DFT results

Ta-Ru-Zn-Ni compound TaRuZnNi [Pmmm] by BEEF-vdW -> near-Fermi-level density of states (DOS, window half-width ≈ 0.2 eV) 0.739 states/eV per atom, average band velocity magnitude at E$_F$ 2.878 10⁵ m/s
Sr-Mg-Ag-Sn compound SrMgAgSn$_2$ [I$\bar{4}$m2], +3% uniaxial deformation along [001] by OFR2 -> near-Fermi-level density of states (DOS, window half-width ≈ 0.2 eV) 0.221 states/eV per atom, strain-induced change in total energy 5.822 meV per atom, stress along the uniaxial loading direction (positive for tension) 2.399 GPa
Nb-Pd compound NbPd$_2$ [Immm] by HSE06 -> near-Fermi-level density of states (DOS, window half-width ≈ 0.2 eV) 0.482 states/eV per atom, average band velocity magnitude at E$_F$ 6.766 10⁵ m/s
OsOBr$_2$ [Immm], cell parameters taken from OsOCl$_2$ by vdW-DF-cx -> near-Fermi-level density of states (DOS, window half-width ≈ 0.2 eV) 0.250 states/eV per atom, average band velocity magnitude at E$_F$ 7.284 10⁵ m/s
molybdenum phosphide (MoP$_2$) [Cmc2$_1$], -0.5% uniaxial deformation along [100] by HSE06 -> near-Fermi-level density of states (DOS, window half-width ≈ 0.2 eV) 0.111 states/eV per atom
AgTi$_{3}$N [P6$_{3}$/mmc] by r2SCAN -> near-Fermi-level density of states (DOS, window half-width ≈ 0.2 eV) 0.799 states/eV per atom
tantalum germanide (TaGe) [P3m1] by HSE06 -> near-Fermi-level density of states (DOS, window half-width ≈ 0.2 eV) 0.507 states/eV per atom
zirconium copper phosphide (Zr$_6$CuP$_2$) [P$\bar{6}$2m] by WC -> near-Fermi-level density of states (DOS, window half-width ≈ 0.2 eV) 0.970 states/eV per atom
Pd$_5$SbGe [P4/mmm] by LDA -> near-Fermi-level density of states (DOS, window half-width ≈ 0.2 eV) 0.386 states/eV per atom
Hf2Ti2CN [Pm] by LDA -> near-Fermi-level density of states (DOS, window half-width ≈ 0.2 eV) 0.585 states/eV per atom
zirconium carbide (Zr$_2$C) [P$\bar{3}$m1] by PBEsol -> near-Fermi-level density of states (DOS, window half-width ≈ 0.2 eV) 0.694 states/eV per atom, average band velocity magnitude at E$_F$ 2.873 10⁵ m/s
Cu-Pt compound CuPt [P4/mmm] by LDA -> near-Fermi-level density of states (DOS, window half-width ≈ 0.2 eV) 1.025 states/eV per atom, average band velocity magnitude at E$_F$ 3.849 10⁵ m/s
Si$_2$CGe [Fmm2], -2.4% uniaxial deformation along [001] by r2SCAN -> near-Fermi-level density of states (DOS, window half-width ≈ 0.2 eV) 0.029 states/eV per atom, strain-induced change in total energy 5.261 meV per atom, stress along the uniaxial loading direction (positive for tension) -4.255 GPa
Ba [Cmcm] by HSE06 -> near-Fermi-level density of states (DOS, window half-width ≈ 0.2 eV) 1.033 states/eV per atom, average band velocity magnitude at E$_F$ 3.318 10⁵ m/s
yttrium copper phosphide (YCuP) [P$\bar{6}$m2] by HSE06 -> near-Fermi-level density of states (DOS, window half-width ≈ 0.2 eV) 0.369 states/eV per atom, average band velocity magnitude at E$_F$ 5.421 10⁵ m/s, arithmetic mean of the Voigt and Reuss shear moduli 77.47 GPa, Young's modulus (Voigt–Reuss–Hill average) 189.0 GPa, elastic tensor component C$_{11}$ 239.2 GPa, elastic tensor component C$_{12}$ 85.71 GPa
Ir-Ni compound Ir$_4$Ni [R$\bar{3}$m] by r2SCAN+rVV10 -> near-Fermi-level density of states (DOS, window half-width ≈ 0.2 eV) 1.082 states/eV per atom
CaIn4Sb2 [R-3m] by LDA -> near-Fermi-level density of states (DOS, window half-width ≈ 0.2 eV) 0.584 states/eV per atom
W-Pd-Ag compound WPd$_2$Ag [P4/mmm] by HSE06 -> near-Fermi-level density of states (DOS, window half-width ≈ 0.2 eV) 0.348 states/eV per atom, average band velocity magnitude at E$_F$ 7.121 10⁵ m/s, arithmetic mean of the Voigt and Reuss shear moduli 74.25 GPa, Young's modulus (Voigt–Reuss–Hill average) 195.4 GPa, elastic tensor component C$_{11}$ 342.7 GPa, elastic tensor component C$_{12}$ 84.98 GPa
Ta-V-Co-Ru compound Ta$_2$VCo$_2$Ru [C2/m] by HSE06 -> near-Fermi-level density of states (DOS, window half-width ≈ 0.2 eV) 0.673 states/eV per atom, arithmetic mean of the Voigt and Reuss shear moduli 109.3 GPa, Young's modulus (Voigt–Reuss–Hill average) 288.3 GPa, Poisson's ratio from the Hill-averaged bulk and shear moduli 0.319, longitudinal wave velocity of the polycrystalline aggregate 5.643 km s⁻¹, polycrystalline shear wave velocity 2.911 km s⁻¹
CaF2-type CoSi$_2$, -2% uniaxial deformation along [111] by r2SCAN-L -> near-Fermi-level density of states (DOS, window half-width ≈ 0.2 eV) 0.343 states/eV per atom, average band velocity magnitude at E$_F$ 7.360 10⁵ m/s, strain-induced change in total energy 4.390 meV per atom, stress along the uniaxial loading direction (positive for tension) -5.226 GPa
Ba-La-Ca-Pt compound BaLaCa$_2$Pt [P4/mmm] by r2SCAN -> near-Fermi-level density of states (DOS, window half-width ≈ 0.2 eV) 0.755 states/eV per atom, polarization-averaged intraband plasma energy 2.507 eV, in-plane Drude plasma frequency 2.328 eV, Drude ħω_p (c-axis component) 2.831 eV, direction-averaged ρλ 28.78 10⁻¹⁶ Ω m², product of resistivity and electron mean free path in the ab plane 32.67 10⁻¹⁶ Ω m²
TiMo5 [C2/m] by HSE06 -> near-Fermi-level density of states (DOS, window half-width ≈ 0.2 eV) 0.444 states/eV per atom
Ag-Mg-Zn compound AgMg$_3$Zn$_2$ [Amm2] by r2SCAN+D4 -> near-Fermi-level density of states (DOS, window half-width ≈ 0.2 eV) 0.231 states/eV per atom
Rh-Cd compound Rh$_5$Cd [P4/mmm], +2.4% uniaxial deformation along [110] by r2SCAN -> near-Fermi-level density of states (DOS, window half-width ≈ 0.2 eV) 1.300 states/eV per atom, strain-induced change in total energy 6.421 meV per atom, stress along the uniaxial loading direction (positive for tension) 5.731 GPa
Ta-V-Mo compound Ta$_2$VMo [Fm$\bar{3}$m] by AM05 -> near-Fermi-level density of states (DOS, window half-width ≈ 0.2 eV) 1.228 states/eV per atom, average band velocity magnitude at E$_F$ 5.095 10⁵ m/s
ordered Hf$_{0.5}$Zr$_{0.5}$STe [P$\bar{3}$m1] by rVV10 -> near-Fermi-level density of states (DOS, window half-width ≈ 0.2 eV) 0.345 states/eV per atom, arithmetic mean of the Voigt and Reuss shear moduli 20.18 GPa, Young's modulus (Voigt–Reuss–Hill average) 49.98 GPa, elastic tensor component C$_{11}$ 87.06 GPa, elastic tensor component C$_{12}$ 15.38 GPa, elastic tensor component C$_{13}$ 12.93 GPa
Sc3ZrCu2 [P4/mmm], -1.2% biaxial strain in the (001) plane by LDA (VWN) -> near-Fermi-level density of states (DOS, window half-width ≈ 0.2 eV) 0.967 states/eV per atom
titanium palladium boride (TiPdB) [P$\bar{3}$m1] by HSE06 -> near-Fermi-level density of states (DOS, window half-width ≈ 0.2 eV) 0.290 states/eV per atom
zirconium gold chloride (ZrAuCl$_6$) [P$\bar{1}$], -3% (010) biaxial strain, out-of-plane dimension fixed by r2SCAN+D3(BJ)-ATM -> near-Fermi-level density of states (DOS, window half-width ≈ 0.2 eV) 0.561 states/eV per atom, strain-induced change in total energy 12.68 meV per atom, average of the two in-plane principal stresses (tension taken as positive) -2.902 GPa
Zr-Al compound ZrAl$_2$ [P6/mmm], uniaxial [1$\bar{1}$00] strain of -4.5%, laterally clamped by HSE06 -> near-Fermi-level density of states (DOS, window half-width ≈ 0.2 eV) 0.281 states/eV per atom, average band velocity magnitude at E$_F$ 8.328 10⁵ m/s, strain-induced change in total energy 27.93 meV per atom, stress along the uniaxial loading direction (positive for tension) -11.85 GPa
Rh-Cu compound Rh$_5$Cu [P4/mmm] by PBEsol -> near-Fermi-level density of states (DOS, window half-width ≈ 0.2 eV) 1.286 states/eV per atom
L21 MnCo$_2$Ti by revTPSS -> near-Fermi-level density of states (DOS, window half-width ≈ 0.2 eV) 0.491 states/eV per atom, average band velocity magnitude at E$_F$ 3.144 10⁵ m/s, degree of spin polarisation around E$_F$ 67.42 %, maximum atom-resolved spin moment 3.141 μ_B